[PET-MAD-S 1.6 (machine-learned potential)] KTiPBr2 (P-6m2), Se on the P site, 1 out of 7: energy of substitution = -1.36 eV
[optB88-vdW] RbRu2Ge2 (Fddd), (010) slab, 8.0 Å thick film: DOS near EF (about ±0.2 eV) = 0.691 states/eV per atom
[DFT (PBE)] BaNaCuO2 (C2/c): crystal density = 4.695 g/cm^3, average nearest-neighbor distance = 2.073 Å, lattice parameter b = 7.931 Å, cell parameter along the c axis = 6.681 Å, mean Na–neighbor distance (2 nearest neighbors) = 2.288 Å
[DFT (PBE)] HfZrSe4 (P21/m), sheet, 1 layer: E_vac − E_CBM = 5.12 eV
[DFT (PBE)] Pb3SiC2, B on the C site (4-fold site) in a sheet, 1 out of 8 (remark: doubtful): vacuum work function = 4.39 eV
[PBE+D3(BJ)] 2H-molybdenum(IV) sulfide, +0.75% biaxial strain in the (0001) plane: unit cell dimension a = 3.173 Å, cell parameter along the c axis = 12.06 Å; vs measured: unstrained MoS2 (2H, P63/mmc): a = 3.16, c = 12.29 Å
[SevenNet-l3i5 (machine-learned potential)] ordered Mg0.75Zn0.25O (P4/mmm): enthalpy of formation = -2.35 eV/atom
[PBE+D3(BJ)] ordered AlTe0.5Se0.25S0.25 (P3m1), Zn on the Al site (site 2 of 4), 1 out of 16 (remark: doubtful: the moment doesn't fit the electron count, so bands are partly filled on this k-mesh): calculated widest gap in the density of states around EF = 0.737 eV, calculated occupied-unoccupied gap = 0.000 eV